{"compound": "wurtzite aluminum nitride", "system": "Fe on the Al site (Fe_{Al}), charge +1, spin 2, about C3v symmetry, nucleus: Al with 4 N at 1.89 to 1.90 Å, 4.36 Å from the atom with the most spin, mean of 3 alike", "method": "PBEsol on HSE06 geometries", "remark": "the isotropic part lacks core polarization", "²⁷Al isotropic hyperfine coupling constant [MHz]": 0.08, "²⁷Al dipolar hyperfine coupling b (A∥ = a_iso + 2b) [MHz]": 0.24}